We ran DFT (r2SCAN) on Au7In2Ga2 (C2/m) and found that its unscreened intraband plasma energy is 5.68 eV, its lowest unscreened intraband plasma energy over electric-field directions is 4.64 eV, its lowest-energy plasmon is 10.53 eV, its localized surface plasmon resonance quality factor −ε1/ε2 at 633 nm is 0.86, its solar-weighted absorptance of an optically thick sample is 24 % and its light transmittance τv of a 10 nm layer is 21 %.
When Al8Zn2Ni3 (Cmmm, no. 65) is calculated with DFT (r2SCAN), the unscreened intraband plasma energy is 5.62 eV, the lowest unscreened intraband plasma energy over electric-field directions is 5.23 eV, the lowest-energy plasmon is 16.20 eV, the solar-weighted absorptance of an optically thick sample is 37 %, the light transmittance τv of a 10 nm layer is 21 % and the energy width ΔE of the hyperbolic window is 0.00 eV.
We ran DFT (r2SCAN) on Sc3Cu2Ga (P4/mmm) and found that its unscreened intraband plasma energy is 4.26 eV, its lowest unscreened intraband plasma energy over electric-field directions is 3.60 eV, its lowest-energy plasmon is 13.45 eV, its localized surface plasmon resonance quality factor −ε1/ε2 at 633 nm is 0.04, its solar-weighted absorptance of an optically thick sample is 46 % and its light transmittance τv of a 10 nm layer is 34 %.
When TaTi2Ge (P4/mmm, no. 123) is calculated with DFT (r2SCAN), the unscreened intraband plasma energy is 3.79 eV, the lowest unscreened intraband plasma energy over electric-field directions is 3.49 eV, the lowest-energy plasmon is 19.35 eV, the solar-weighted absorptance of an optically thick sample is 44 %, the light transmittance τv of a 10 nm layer is 21 % and the energy width ΔE of the hyperbolic window is 0.00 eV.
We ran DFT (r2SCAN) on InZnPd2 (Fm-3m, no. 225) and found that its unscreened intraband plasma energy is 8.17 eV, its lowest-energy plasmon is 12.04 eV, its localized surface plasmon resonance quality factor −ε1/ε2 at 633 nm is 2.5, its solar-weighted absorptance of an optically thick sample is 25 %, its light transmittance τv of a 10 nm layer is 63 % and its average interband ε₂ between 800 and 2500 nm is 2.7.
We ran DFT (r2SCAN) on HfY2As3 (I4/mmm, no. 139) and found that its unscreened intraband plasma energy is 4.30 eV, its lowest-energy plasmon is 17.39 eV, its solar-weighted absorptance of an optically thick sample is 59 %, its light transmittance τv of a 10 nm layer is 43 %, its energy width ΔE of the hyperbolic window is 0.00 eV and its average interband ε₂ between 800 and 2500 nm is 4.8.
When Ag2Cu9Ca (R-3m, no. 166) is calculated with DFT (r2SCAN), the unscreened intraband plasma energy is 5.44 eV, the lowest unscreened intraband plasma energy over electric-field directions is 5.12 eV, the lowest-energy plasmon is 7.48 eV, the localized surface plasmon resonance quality factor −ε1/ε2 at 633 nm is 0.96, the solar-weighted absorptance of an optically thick sample is 28 % and the light transmittance τv of a 10 nm layer is 32 %.
When Sc2Y2La (P4/mbm, no. 127) is calculated with DFT (r2SCAN), the unscreened intraband plasma energy is 1.99 eV, the lowest unscreened intraband plasma energy over electric-field directions is 1.84 eV, the lowest-energy plasmon is 7.40 eV, the localized surface plasmon resonance quality factor −ε1/ε2 at 633 nm is 0.19, the solar-weighted absorptance of an optically thick sample is 41 % and the light transmittance τv of a 10 nm layer is 23 %.